crystal	space group	case	functional	remark	top zone-centre optical mode [cm^-1]
MgLaAgP2	P3m1	on the lattice of MgLaAuP2	r2SCAN	without LO-TO splitting	315
Ta2NbRu	P4/mmm	-	HSEsol+SOC	without LO-TO splitting	264
GaIn3As3Sb	P3m1	-	SevenNet-0+D3(BJ) (machine-learned potential)	without LO-TO splitting	217
K2Li2SeTe	P4mm	-	PET-OMAD-S (machine-learned potential)	without LO-TO splitting	344